With DFT-r2SCAN, we obtain for an extra Ag atom in hydrogenated amorphous silicon carbonitride (SiCN:H) with 39% H (charge +1, mean over cells' lowest sites) (remark: this method missed its lab check; the glass is a bond-switching model) a d_min(Ag–X), X = any neighbouring atom of 2.25 Å.
With DFT-r2SCAN, we obtain for Ag on Si's site at the 30° Shockley partial in Si (space group Fd-3m) (Burgers vector 1/6⟨112⟩, line along ⟨110⟩, glide plane (111), core structure: glide set, with its core atoms paired along the line, one defect per 15.4 Å of line) a nearest-neighbour distance of Ag in the bulk, charge state 0 of 2.46 Å, a Löwdin charge of Ag in the bulk, charge state 0 of 0.69 e, a Hirshfeld magnetic moment of Ag in the bulk in charge state 0 of 0.48 μB and a ΔV_rel (bulk, q = 0) of 4.9 Å^3.